Calculations on Ga<sub>2</sub>(SeO<sub>4</sub>)<sub>3</sub> (gallium(III) selenate) (No. 148) with r²SCAN yield a compliances at 0 K (S11 + S12) of 10.7 1/TPa, a compliances at 0 K (S13) of -4.87 1/TPa and a compliances at 0 K (S33) of 15.6 1/TPa.
With PBEsol with spin–orbit coupling, we obtain for WCoP<sub>2</sub> (No. 194) an electron phonon coupling lambda of 0.45, a three lowest branches share of lambda of 37 %, a superconducting temperature of 0.84 K, a superconducting temperature anisotropic of 1.0 K, a superconducting temperature by McMillan's formula of 0.99 K and a superconducting temperature by Allen and Dynes formula of 1.0 K.
With PBEsol with spin–orbit coupling, we obtain for B33 HfNi a resistivity rise at 300 K of 0.35 % per K, a resistivity at 77 K of 5.9 μΩ cm, a resistivity of 8nm wire along best of three axes at 300 K of 37 μΩ cm, a current weighted mean free path at 300 K of 5.2 nm, a Drude lifetime at 300 K of 11 fs and an electronic thermal conductivity by Wiedemann Franz at 300 K of 24 W/(m K).
Calculations on SrSn<sub>3</sub>S<sub>4</sub> (No. 6) with r2SCAN+rVV10 and r2SCAN (remark: signs depend on the cell's orientation) yield a piezoelectric stress coefficient (e11) of -0.35 C/m², a piezoelectric stress coefficient (e12) of -0.02 C/m², a piezoelectric stress coefficient (e13) of 0.03 C/m², a piezoelectric stress coefficient (e15) of -0.27 C/m², a piezoelectric stress coefficient (e24) of -0.42 C/m² and a piezoelectric stress coefficient (e26) of -0.09 C/m².
With r2SCAN+U and HSE06, we obtain for Sr3Fe3SbSi2O14 (P321) an elastic constant (C11) of 134 GPa, an elastic constant (C12) of 81.0 GPa, an elastic constant (C13) of 76.7 GPa, an elastic constant (C33) of 196 GPa, an elastic constant (C44) of 42.0 GPa and an elastic constant (C14) of -8.6 GPa.
With r²SCAN, we obtain for Ca2ZrSnO6 (R3) a mean phonon frequency (Ca) of 212 cm-1, a mean phonon frequency (Zr) of 236 cm-1, a mean phonon frequency (Sn) of 217 cm-1 and a mean phonon frequency (O) of 410 cm-1.
With HSE06 with spin–orbit coupling, we obtain for p-type transport in ZnIn<sub>4</sub>P<sub>4</sub>S (No. 160) a highest power factor over relaxation time (300 K) of 5.2 ×10¹⁰ W/(m K² s), a highest power factor over relaxation time (600 K) of 12 ×10¹⁰ W/(m K² s) and a highest power factor over relaxation time (900 K) of 20 ×10¹⁰ W/(m K² s).
Calculations on ordered Rb<sub>0.5</sub>K<sub>0.5</sub>HgAs (No. 164) (at T = 300 K) with r2SCAN+rVV10 yield a median speed (heat carriers along the best direction) of 1.4 km/s and a median lifetime (heat carriers along the best direction) of 7.9 ps.
Calculations on rocksalt lead monotelluride with r²SCAN yield a band gap at 300 K in r2SCAN+rVV10 of 1.01 eV. Measurements on PbTe (Fm-3m) find a band gap of 0.31 eV (cubic, 298 K).
Calculations on electron transport in Sr<sub>5</sub>CaO<sub>6</sub> (No. 12) with HSE06 with spin–orbit coupling yield a Seebeck coefficient at 600 K (doping 1e+18 per cm³) of -607 μV/K, a Seebeck coefficient at 600 K (doping 1e+19 per cm³) of -409 μV/K, a Seebeck coefficient at 600 K (doping 1e+20 per cm³) of -218 μV/K and a Seebeck coefficient at 600 K (doping 1e+21 per cm³) of -66 μV/K.
Calculations on tetragonal terbium(III) phosphate with r²SCAN yield a vibrational free energy (50 K) of 89 meV/atom, a vibrational free energy (100 K) of 88 meV/atom, a vibrational free energy (200 K) of 80 meV/atom, a vibrational free energy (298 K) of 66 meV/atom, a vibrational free energy (600 K) of -8 meV/atom and a vibrational free energy (1000 K) of -158 meV/atom.
With r²SCAN, we obtain for SrCu<sub>2</sub>O<sub>3</sub> (No. 65) a vibrational free energy (50 K) of 53 meV/atom, a vibrational free energy (100 K) of 51 meV/atom, a vibrational free energy (200 K) of 40 meV/atom, a vibrational free energy (298 K) of 19 meV/atom, a vibrational free energy (600 K) of -81 meV/atom and a vibrational free energy (1000 K) of -272 meV/atom.
With r²SCAN, we obtain for NaSbF<sub>6</sub> (sodium antimony hexafluoride) (No. 225) a formation energy of -2.72 eV per atom. Measurements on NaSbF6 (Fm-3m) find a formation enthalpy of -2060 kJ/mol (298 K).
Calculations on V3MoO6 (R3) with r2SCAN+U (remark: without LO-TO splitting) yield a highest zone-center phonon of 655 cm⁻¹.
With HSE06 with spin–orbit coupling, we obtain for electron transport in Sr(OH)<sub>2</sub>·H<sub>2</sub>O (No. 26) a Seebeck coefficient at 900 K (doping 1e+18 per cm³) of -546 μV/K, a Seebeck coefficient at 900 K (doping 1e+19 per cm³) of -349 μV/K and a Seebeck coefficient at 900 K (doping 1e+20 per cm³) of -166 μV/K.
With r2SCAN+rVV10, we obtain for PtP<sub>2</sub>O<sub>6</sub>F<sub>2</sub> (No. 147) (at T = 600 K) a lattice thermal conductivity of 3.4 W/(m K), an isotopically pure lattice thermal conductivity of 3.4 W/(m K), a lattice thermal conductivity in 100 nm grains of 2.5 W/(m K), a lattice thermal diffusivity of 1.2 mm²/s, an isochoric heat capacity of 2.89 MJ/(m³ K) and a heat capacity weighted anharmonic linewidth percent of frequency of 4.4.
With HSE06 with spin–orbit coupling, we obtain for Ag<sub>3</sub>InGa<sub>2</sub>Se<sub>6</sub> (No. 82) a undoped conductivity over relaxation time (a, 900 K) of 0.0027 ×10¹⁸ per Ω m s and a undoped conductivity over relaxation time (c, 900 K) of 0.0028 ×10¹⁸ per Ω m s.
Calculations on hexagonal zirconium(II) oxide with HSE06 with spin–orbit coupling yield a undoped conductivity over relaxation time (300 K) of 4.2 ×10¹⁸ per Ω m s, a undoped conductivity over relaxation time (600 K) of 6.1 ×10¹⁸ per Ω m s and a undoped conductivity over relaxation time (900 K) of 8.3 ×10¹⁸ per Ω m s.
Calculations on MgRuO<sub>4</sub> (No. 13) (at T = 300 K) with r²SCAN yield a median speed (heat carriers along the worst direction) of 2.3 km/s and a median lifetime (heat carriers along the worst direction) of 6.9 ps.
Calculations on AgZnF<sub>6</sub> (No. 163) with r²SCAN yield a vibrational free energy (50 K) of 48 meV/atom, a vibrational free energy (100 K) of 46 meV/atom, a vibrational free energy (200 K) of 33 meV/atom, a vibrational free energy (298 K) of 11 meV/atom, a vibrational free energy (600 K) of -95 meV/atom and a vibrational free energy (1000 K) of -294 meV/atom.
With r2SCAN+U, we obtain for AlCrF<sub>6</sub> (No. 148) (remark: without LO-TO splitting) a highest zone-center phonon of 675 cm⁻¹.
Calculations on electrons in RuB2 (Pmmn) with r2SCAN with spin–orbit coupling (remark: The undoped crystal's own electrons and holes change the coefficient by 10 μV/K or more up to 10²¹ per cm³ at 300 K, up to 10²¹ at 600 K and up to 10²¹ at 900 K, and the second set's often at heavier doping and lower temperature too. Those values hang on the overlap, and on giving electrons and holes the same relaxation time. r2SCAN can close a real gap. HSE06 gives these bands no gap) yield a Seebeck coefficient at 900 K (doping 1e+18 per cm³) of -3 μV/K, a Seebeck coefficient at 900 K (doping 1e+19 per cm³) of -3 μV/K, a Seebeck coefficient at 900 K (doping 1e+20 per cm³) of -3 μV/K and a Seebeck coefficient at 900 K (doping 1e+21 per cm³) of -6 μV/K.
Calculations on FeSbSe (No. 14) with r2SCAN with spin–orbit coupling (remark: The undoped crystal's own electrons and holes change the coefficient by 10 μV/K or more up to 10¹⁹ per cm³ at 600 K and up to 10²⁰ at 900 K, and the second set's often at heavier doping and lower temperature too. Those values, of which some even have their sign reversed, hang on the gap, and on giving electrons and holes the same relaxation time. r2SCAN usually makes a gap too narrow) yield a undoped carriers of each sign (600 K) of 1.2e+18 per cm³ and a undoped carriers of each sign (900 K) of 2.3e+19 per cm³.
Calculations on AgCuF<sub>3</sub> (No. 15) with r2SCAN and HSE06 yield a static dielectric constant of 7.8.